Simulation summary

At the DFT (PBE) level, orthorhombic MgO4SnZn (Pmma) shows a volume of 12.0 Å3/atom.